DFT results

PbSi4O9 (C2)
functional: SCAN+rVV10
volume: 11 Å³ per atom